Calculated properties

thortveitite (Sc2Si2O7), -0.5% uniaxial deformation along [001] / r²SCAN / theoretical bandgap 4.9 eV